DFT results

Ca2Ti3O8 (space group C2/m, no. 12), O self-interstitial
functional: r2SCAN with HSE06 band edges
remark: further charges may be stable
luminescence band width at 300 K for capture of an electron by the defect with charge -1: 0.80 eV

columbite-type magnesium niobate, substitutional W on the Nb site
functional: HSE06
remark: further charges may be stable
PL FWHM (300 K, hole capture, initial charge 0): 0.76 eV

SiO2 (space group I-42d), P on Si's site
functional: r2SCAN with HSE06 band edges
remark: further charges may be stable
PL FWHM (300 K, hole capture, initial charge -1): 0.97 eV

chalcopyrite zinc silicon arsenide (space group I-42d, no. 122), antisite Si on the Zn sublattice
functional: r2SCAN with HSE06 band edges
PL FWHM (300 K, hole capture, initial charge +1): 0.31 eV